First-principles data

crystal, system, theory, remark, result
Sc/Ta co-doped tetragonal Hf0.5Zr0.5O2 (P42/nmc) with 6.25% Sc and 6.25% Ta on the cation sites, "cell and ions relaxed to zero stress, single Hf14Zr14Sc2Ta2O64 SQS cell", r²SCAN+rVV10, -, average effective coordination number of Ta 5.7; average bond distance of Ta to its bonded neighbors 2.004 Å; average effective coordination number of O 3.2; average bond distance of O to its bonded neighbors 2.131 Å
monoclinic (P21/c) Hf0.5Zr0.5O2 with Gd on 12.5% of the cation sites and Ta on 12.5% of the cation sites, "stress-free, one quasi-random Hf12Zr12Gd4Ta4O64 cell", r²SCAN+rVV10, -, average effective coordination number of Ta 6.5; average bond distance of Ta to its bonded neighbors 2.044 Å; average effective coordination number of O 3.3; average bond distance of O to its bonded neighbors 2.133 Å
Ga/Ta co-doped tetragonal Hf0.5Zr0.5O2 (P42/nmc) with 6.25% Ga and 6.25% Ta on the cation sites, "cell and ions relaxed to zero stress, single Hf14Zr14Ga2Ta2O64 SQS cell", r²SCAN+rVV10, "the tetragonal cell is distorted, and is tetragonal only on average", average effective coordination number of Ta 6.1; average bond distance of Ta to its bonded neighbors 2.021 Å; average effective coordination number of O 3.1; average bond distance of O to its bonded neighbors 2.103 Å
Sr/Ta co-doped tetragonal ZrO2 (P42/nmc) with 3.12% Sr and 6.25% Ta on the cation sites, "cell and ions relaxed to zero stress, single Zr29Ta2SrO64 SQS cell", r²SCAN+rVV10, -, average effective coordination number of Ta 4.9; average bond distance of Ta to its bonded neighbors 1.960 Å; average effective coordination number of Zr 6.7; average bond distance of Zr to its bonded neighbors 2.154 Å; average effective coordination number of Sr 7.9; average bond distance of Sr to its bonded neighbors 2.423 Å
16-formula-unit anatase TiO2 cell containing 1 Ta_Ti and 1 N_O, "lowest-energy configuration found, zero stress, space group Pm", r²SCAN+rVV10, not checked against measurements, effective CN of Ta atoms 5.9; maximum displacement of tantalum atoms from their ideal sites 0.04 Å; maximum displacement of oxygen atoms from their ideal sites 0.06 Å; maximum displacement of nitrogen atoms from their ideal sites 0.03 Å
"P42/nmc tetragonal HfO2:(Ta,N), Ta on 3.12% of cation sites, N on 1.56% of anion sites", "cell and ions relaxed to zero stress, single Hf31TaO63N SQS cell", r²SCAN+rVV10, "the tetragonal cell is distorted, and is tetragonal only on average", average effective coordination number of Ta 4.9; average bond distance of Ta to its bonded neighbors 1.971 Å; average effective coordination number of Hf 6.5; average bond distance of Hf to its bonded neighbors 2.128 Å; average effective coordination number of O 3.3; average bond distance of O to its bonded neighbors 2.125 Å
tetragonal (P42/nmc) Hf0.5Zr0.5O2 with La on 3.12% of the cation sites and Ta on 3.12% of the cation sites, "stress-free, one quasi-random Hf15Zr15LaTaO64 cell", r²SCAN+rVV10, -, average effective coordination number of Ta 4.8; average bond distance of Ta to its bonded neighbors 1.954 Å; average effective coordination number of O 3.2; average bond distance of O to its bonded neighbors 2.142 Å
"(Ga, Ta):Hf0.5Zr0.5O2, antipolar orthorhombic Pbca, Ga/(all cations) = 12.5%, Ta/(all cations) = 12.5%", "cell and ions relaxed to zero stress, single Hf12Zr12Ga4Ta4O64 SQS cell", r²SCAN+rVV10, -, average effective coordination number of Ta 6.7; average bond distance of Ta to its bonded neighbors 2.045 Å; average effective coordination number of O 3.4; average bond distance of O to its bonded neighbors 2.109 Å
polar orthorhombic (Pca21) Hf0.5Zr0.5O2 with Al on 6.25% of the cation sites and Ta on 6.25% of the cation sites, "(001) film at -2% biaxial strain, one quasi-random Hf14Zr14Al2Ta2O64 cell", r²SCAN+rVV10, -, average effective coordination number of Ta 6.6; average bond distance of Ta to its bonded neighbors 2.030 Å; average effective coordination number of O 3.3; average bond distance of O to its bonded neighbors 2.096 Å
"(Al, Ta):Hf0.5Zr0.5O2, antipolar orthorhombic Pbca, Al/(all cations) = 6.25%, Ta/(all cations) = 6.25%", "cell and ions relaxed to zero stress, single Hf14Zr14Al2Ta2O64 SQS cell", r²SCAN+rVV10, -, average effective coordination number of Ta 6.7; average bond distance of Ta to its bonded neighbors 2.045 Å; average effective coordination number of O 3.4; average bond distance of O to its bonded neighbors 2.118 Å
polar orthorhombic (Pca21) ZrO2 with Ca on 3.12% of the cation sites and Ta on 6.25% of the cation sites, "stress-free, one quasi-random Zr29Ta2CaO64 cell", r²SCAN+rVV10, -, average effective coordination number of Ta 6.6; average bond distance of Ta to its bonded neighbors 2.047 Å; average effective coordination number of Zr 6.7; average bond distance of Zr to its bonded neighbors 2.145 Å; average effective coordination number of Ca 6.8; average bond distance of Ca to its bonded neighbors 2.302 Å
t-phase (P42/nmc) ZrO2 with Ta dopants on 12.5% and compensating vacancies on 3.12% of the cation sublattice, "cell and ions relaxed to zero stress, single Zr27Ta4O64 SQS cell", r²SCAN+rVV10, -, average effective coordination number of Ta 5.6; average bond distance of Ta to its bonded neighbors 1.987 Å; average effective coordination number of Zr 6.7; average bond distance of Zr to its bonded neighbors 2.149 Å; average effective coordination number of O 3.1; average bond distance of O to its bonded neighbors 2.123 Å